DFT results

formula  space group  case  theory  result
BaSrTi2O6  Fm-3m  -1.2% biaxial strain in the (001) plane  rigid-ion Morse (force field)  strain energy 2.678 meV/atom; mean in-plane stress (negative in compression) -2.923 GPa
YInScN3  P-3m1  +1.5% (0001) biaxial strain  MACE-MPA-0+D3(BJ) (machine-learned potential)  strain energy 7.017 meV/atom; mean in-plane stress (negative in compression) 5.699 GPa
ordered Sn0.5Ge0.5O2  Cmmm  +3% (010) biaxial strain  CHGNet 0.3.0 (machine-learned potential)  strain energy 27.96 meV/atom; mean in-plane stress (negative in compression) 12.39 GPa
trigonal Te  P3121  -1.5% uniaxial strain along [11-20]  PET-OMAD-S (machine-learned potential)  strain energy 0.838 meV/atom; applied uniaxial stress (σ > 0 for tension) -0.450 GPa
GaAl3N4  Pm  +0.75% biaxial strain in the (001) plane  SevenNet-0 (machine-learned potential)  strain energy 1.330 meV/atom; mean in-plane stress (negative in compression) 2.595 GPa
Cu2Li2NCl  Immm  (010) plane strained biaxially by +1.5%, remaining dimensions unchanged  DFT-r2SCAN  strain energy 1.638 meV/atom; mean in-plane stress (negative in compression) 1.036 GPa
zinc-blende HgSe  F-43m  +1.5% biaxial strain in the (001) plane  DFT-PBEsol  strain energy 1.401 meV/atom; mean in-plane stress (negative in compression) 0.534 GPa
K3NaCr2O8  P-3m1  +3% uniaxial strain along [0001], other dimensions held  SevenNet-0 (machine-learned potential)  strain energy 2.351 meV/atom; applied uniaxial stress (σ > 0 for tension) 1.433 GPa
epsilon-Ti2N  P42/mnm  +3% axial strain in the [100] direction  MACE-MPA-0 (machine-learned potential)  strain energy 6.774 meV/atom; applied uniaxial stress (σ > 0 for tension) 5.729 GPa
ordered WS1.5Se0.5  Cm  +2% (100) biaxial strain  PBE+D3(BJ)  strain energy 11.77 meV/atom; mean in-plane stress (negative in compression) 5.253 GPa
ordered Hf0.5Zr0.25Ti0.25N  C2/m  under +4.5% shear between [001] and [010]  SevenNet-0 (machine-learned potential)  strain energy 7.974 meV/atom; shear stress 5.018 GPa
ReMoS4  -  sheet, strained +1% along both in-plane axes  PET-OMAD-S (machine-learned potential)  strain energy 2.183 meV/atom; mean in-plane 2D stress (positive = tensile) 1.225 N/m
cubic perovskite TiBaO3  -  uniaxial [110] strain of +1%, laterally clamped  vdW-DF-cx  strain energy 1.312 meV/atom; applied uniaxial stress (σ > 0 for tension) 3.330 GPa
ordered Mg2Zr0.5Ti0.5O4  C2/m  +4.5% axial strain in the [001] direction  rigid-ion Morse (force field)  strain energy 16.01 meV/atom; applied uniaxial stress (σ > 0 for tension) 9.622 GPa
cubic Rb2SiF6  Fm-3m  uniaxial [001] strain of +1%, laterally clamped  DFT-r2SCAN  strain energy 0.171 meV/atom; applied uniaxial stress (σ > 0 for tension) 0.334 GPa
ordered Ga0.75Al0.25As  Pm  +2% (001) biaxial strain  GFN1-xTB (tight binding)  strain energy 6.659 meV/atom; mean in-plane stress (negative in compression) 2.190 GPa
Cs2HF  R-3m  +2.4% uniaxial strain along [0001], other dimensions held  DFT (LDA)  strain energy 1.634 meV/atom; applied uniaxial stress (σ > 0 for tension) 0.799 GPa
Ag2Au5  R-3m  -1.5% (0001) biaxial strain  PET-OMAD-S (machine-learned potential)  strain energy 4.565 meV/atom; mean in-plane stress (negative in compression) -3.086 GPa
FeB-type YNi  Pnma  +3.38% shear strain between [010] and [001]  SevenNet-0 (machine-learned potential)  strain energy 1.180 meV/atom; shear stress 0.549 GPa
TiSnBa2O6  P4/mmm  -3% (110) biaxial strain  SevenNet-0 (machine-learned potential)  strain energy 24.91 meV/atom; mean in-plane stress (negative in compression) -10.14 GPa
ordered In0.25Ga0.5Al0.25P  Amm2  -3% (100) biaxial strain  DFT-PBEsol  strain energy 20.54 meV/atom; mean in-plane stress (negative in compression) -5.110 GPa
W3MoTeSe7  Pm  -3% biaxial strain in the (001) plane  PBE+D3(BJ)  strain energy 26.06 meV/atom; mean in-plane stress (negative in compression) -6.718 GPa
ordered CrSe0.5Te0.5  Amm2  -1.5% (100) biaxial strain  MACE-MPA-0 (machine-learned potential)  strain energy 2.951 meV/atom; mean in-plane stress (negative in compression) -1.456 GPa
orthorhombic tridymite (SiO2)  C2221  -1% axial strain in the [010] direction  non-SCC DFTB (tight binding)  strain energy 0.303 meV/atom; applied uniaxial stress (σ > 0 for tension) -0.665 GPa